Calculated properties

Within HSE06, Rh on Hf's site in HfO2 in P42/nmc (remark: this charge state isn't settled) is found to have a nearest-neighbour Rh–O distance, charge state 0 of 1.93 Å, an off-center displacement of Rh (charge state 0) of 0.33 Å, a nearest-neighbour Rh–O distance, charge state -1 of 1.99 Å, an off-center displacement of Rh (charge state -1) of 0.34 Å, a nearest-neighbour Rh–O distance, charge state -2 of 2.20 Å and an off-center displacement of Rh (charge state -2) of 0.02 Å.